{"formula": "gold indium antimonide Au3In4Sb2", "sg": "Immm", "case": "(010) surface, t_film = 4.7 Å", "xc": "r2SCAN", "mean nearest-neighbour distance [angstrom]": 2.788, "distance between the top and bottom atomic planes of the slab [angstrom]": 4.369, "min. internuclear distance [angstrom]": 2.714}
{"formula": "lithium zinc chloride LiZnCl3", "sg": "Cmc21", "case": "two-dimensional (2D) nanosheet, 3-layer slab", "xc": "r2SCAN+D3(BJ)", "mean nearest-neighbour distance [angstrom]": 2.290, "thickness between the outermost atoms [angstrom]": 26.65, "average spacing between neighboring layers [angstrom]": 9.590}